Simulation summary

TaNbC2 in P4/mmm, No. 123 (at 5 GPa) was studied in PET-OMat-S (machine-learned potential), where its mean atomic volume equals 11.1 Å³ per atom.